Q: What does HSE give for Hg on Mg's site in MgO [Fm-3m] (charge +2, spin 1, about Oh symmetry, nucleus: Mg with 6 O at 2.05 to 2.16 Å, 3.05 Å from the atom with the most spin, mean of 12 alike) (remark: the sign means little, as η is near 1)?
A: The ²⁵Mg quadrupolar coupling constant C<sub>Q</sub> is 2.39 MHz and the quadrupole asymmetry parameter is 0.93.

Q: What does HSE06 on r2SCAN geometries give for an O atom (bonded to 3 Ga; 1.96 Å from the defect) at interstitial H (charge +1; as a hydroxyl; nearest metals Ga at 2.4 Å, Ga at 2.5 Å, Ga at 2.6 Å, Ga at 2.8 Å and Ga at 3.1 Å) in amorphous indium-gallium oxide (1:5 In:Ga) (remark: such values missed their lab check; a learned potential made the glass; includes a lasting rearrangement of the glass)?
A: The ¹⁷O quadrupole coupling constant (C_Q) is 5.53 MHz.

Task: estimate the optB88-vdW//rev-vdW-DF2 result for *SiHF<sub>2</sub> → *SiF<sub>2</sub> + *H over Rh(100) (remark: not checked against measurements).
Answer: surface reaction energy ΔE, each adsorbate in its own cell -0.98 eV

Task: estimate the HSE result for a Ca–Ca defect pair (Ca<sub>Al</sub>–Ca<sub>Al</sub>) in wurtzite aluminum nitride [P6<sub>3</sub>mc] (charge 0, spin 1, about C1 symmetry, nucleus: Ca with 5 N at 2.16 to 2.70 Å, part of the defect, 2.27 Å from the atom with the most spin).
Answer: ⁴³Ca quadrupolar coupling constant C<sub>Q</sub> 3.56 MHz, quadrupole asymmetry parameter 0.83, spin density integrated over the atom's Voronoi cell 0.052 electrons, spin-up minus spin-down s occupation in the atom's PAW sphere 0.002 electrons, local p-channel spin population (PAW-sphere projection) 0.016 electrons and d-orbital spin population in the atom's PAW sphere 0.034 electrons

Task: estimate the transition-state theory on r2SCAN+rVV10 result for the etch step *OH + *OH → *O + H2O(g) (H2O forming from OH and a neighbouring OH; once the site has reacted with 2 HCl) on bare rutile GeO2(110) (1.07 nm² cell) (remark: not checked against measurements; sensitive to the slab's thickness; the initial surface may have a lower form; the products lie above the transition state).
Answer: base-10 logarithm of the rate constant k (s⁻¹) for crossing the activation barrier at 25 °C -22.8, base-10 logarithm of the rate constant k (s⁻¹) for crossing the activation barrier at 250 °C -7.2 and base-10 logarithm of the rate constant k (s⁻¹) for crossing the activation barrier at 600 °C 1.2

Q: What does r2SCAN+rVV10 give for the etch step COF2(g) → COF (on 1 P) + F (on 1 Ga) (COF2 breaking its C-F bond) on bare GaP(110) surface (surface unit cell of 1.25 nm²) (remark: not checked against measurements; the adsorbed state is a chemically bound adduct; the path starts from an adduct)?
A: The E<sub>ads</sub> of the reactant prior to reaction (more negative = stronger binding) is -0.78 eV.

Q: What does r²SCAN give for Fe-doped zinc-blende AlN (16.7% of cations replaced) (0 GPa, Al<sub>40</sub>Fe<sub>8</sub>N<sub>48</sub> quasirandom supercell, single configuration) (remark: not checked against measurements; an electronic state is unsure)?
A: The ΔE relative to wurtzite is 42.1 meV per formula unit.

Task: estimate the r²SCAN result for a B–Mn defect pair (B<sub>Ga</sub>–Mn<sub>Ga</sub>) in α-gallium nitride (global-minimum configuration found for each charge state) (remark: not checked against measurements).
Answer: relaxation volume in charge state +1 with the Fermi level at the valence band maximum -13.4 Å³, relaxation volume (charge state +1, electron reservoir at the CBM) -7.7 Å³, formation energy shift per percent of tensile biaxial (001) strain, q = +1, at E<sub>F</sub> = E<sub>V</sub> 184 meV/%, dE_f/dε for uniaxial stress ∥ [100] (ε > 0 in tension, q = +1, E<sub>F</sub> = E<sub>VBM</sub>, min. over orientations) 17 meV/% and strain coefficient of the formation energy (tension positive) for uniaxial loading along [100] with free lateral relaxation, most positive over orientations, charge +1, Fermi level at E<sub>V</sub> 94 meV/%

Task: estimate the GGA-PBEsol result for wurtzite ZnO with Ca on 25% of the cation sites ((0001) film at +2% biaxial strain, one quasi-random Zn36Ca12O48 cell) (remark: the same calculation in r2SCAN+rVV10 missed its lab check).
Answer: ε<sub>∞</sub>,⊥ 4.43 and ε<sub>∞</sub> parallel to c 4.44

Task: estimate the ωB97M-V/SMD//B3LYP-D4 result for the first TS in the Si-O bond-breaking reaction of OH⁻(aq) with the SiO<sub>2</sub> model cluster Si(OH)F<sub>2</sub>-OSiH<sub>3</sub> (6 further explicit waters, etchant at 1 mol/L, associative path; at this point: Si-O forms).
Answer: WBI of the Si–O bond to the leaving group 0.68, intrinsic atomic orbital partial charge on the central silicon atom 1.93 e, intrinsic atomic orbital (IAO) charge of the departing oxygen -1.02 e and Wiberg bond index of the forming Si–O bond 0.26

Task: estimate the G0W0@ωB97X-D3(BJ)//ωB97X-D3(BJ) result for gaseous AsCl2(NEtMe) (name: dichloro(ethylmethylamino)arsine) (remark: not checked against measurements).
Answer: binding energy of occupied level 17, counted from the highest, with levels of like energy grouped 20.5 eV, binding energy of occupied level 18, counted from the highest, with levels of like energy grouped 22.5 eV, binding energy of occupied level 19, counted from the highest, with levels of like energy grouped 24.4 eV, binding energy of occupied level 20, counted from the highest, with levels of like energy grouped 24.5 eV, binding energy of occupied level 21, counted from the highest, with levels of like energy grouped 25.6 eV and binding energy of occupied level 22, counted from the highest, with levels of like energy grouped 28.5 eV

Task: estimate the RPBE//rev-vdW-DF2 result for RuOF4* → RuF4* + O* on Ru(0001) already carrying 23.6 × 10¹⁴ B adatoms/cm² (slab cell with a surface area of 1.02 nm²) (remark: the layer has a lower arrangement that the search missed; the surface itself rearranges; the layer rearranges into a higher form than its reference, and a lower one may exist; the search may have missed a lower arrangement of the layer; further bonds break past the saddle).
Answer: transition-state energy relative to the gas-phase reactant -3.61 eV

Q: What does r²SCAN give for a Ga atom (bonded to 4 O; 3.93 Å from the defect) at two interstitial H from a split H2 (charge 0; as one H on metal and a hydroxyl; the metals nearest to either H are Zn at 1.7 Å, Zn at 1.7 Å, Zn at 2.3 Å, Ga at 2.4 Å and Ga at 2.6 Å) in low-density non-crystalline InGaZnO<sub>4</sub> (mass density 5.53 g/cm³) (remark: not checked against measurements; a learned potential made the glass; with the core hole its sign may differ)?
A: The initial-state Ga 1s core-level shift (CLS) from the mean Ga binding energy in the defect-free film is -0.01 eV and the Ga 1s binding energy shift in the initial-state approximation, relative to the same atom without the defect is -0.16 eV.

Q: What does harmonic transition-state theory on optB88-vdW//rev-vdW-DF2 give for the reaction HfCp2Cl2* → HfCp2Cl* + Cl* on Hf/N-terminated HfN(100) (remark: the same calculation in rev-vdW-DF2 missed its lab check on barriers; the saddle has no imaginary mode on a rigid slab)?
A: The base-10 logarithm of the forward reaction rate constant in s⁻¹ at 200 °C is 6.2, the base-10 logarithm of the forward reaction rate constant in s⁻¹ at 300 °C is 7.3, the base-10 logarithm of the forward reaction rate constant in s⁻¹ at 400 °C is 8.0, the log10 of the site-normalized backward rate constant in s⁻¹ at unit coverages, 300 °C is -3.0 and the common logarithm of the reaction probability per molecule striking the surface from the gas at 300 °C is 0.0.

Q: What does r²SCAN give for a Zn atom (bonded to 4 O; 2.93 Å from the defect) at interstitial H (charge -1; as a hydroxyl; nearest metals Zn at 2.5 Å, Zn at 2.5 Å, Zn at 2.8 Å, Zn at 2.9 Å and Ga at 3.0 Å) in amorphous gallium-zinc oxide (1:5 Ga:Zn) (remark: such values missed their lab check; a learned potential made the glass; metals trap two of the electrons, and in HSE06 such forms are almost never as stable as charge +1; includes a lasting rearrangement of the glass)?
A: The ⁶⁷Zn quadrupole coupling C_Q (eQV_zz/h) is 12.2 MHz and the η (EFG) is 0.83.

Q: What does rev-vdW-DF2 give for Ni(CH2CHCH2) adsorbed on Si-terminated NiSi2(111) precovered with 15.6 Ni per nm² (1.15 nm² cell) (remark: this method missed its lab check on clean surfaces)?
A: The E<sub>form</sub> (ref. Ni(s), CH<sub>4</sub>(g), H<sub>2</sub>(g)) is 2.42 eV and the adsorption energy difference from the bare surface (positive if weaker) is 0.78 eV.